formula	space group	case	theory	result
CaLaPt2Zn2	P-3m1, no. 164	lattice fixed to that of SrLaPt2Zn2	PBEsol+U	calculated bandgap 0.00 eV
Cu2Si	Immm	-	rVV10	electronic DOS in a window of about ±0.2 eV centered on the Fermi energy 0.281 states/eV per atom; average vF 8.816 10⁵ m/s
In5AlAs3Bi3	P3m1	-3% uniaxial strain along [11-20]	N12	strain-induced change in total energy 3.723 meV atom⁻¹; uniaxial stress (tension positive) -1.119 GPa
TiTa3Si2	Fmm2, no. 42	-	HSE06	calculated bandgap 0.00 eV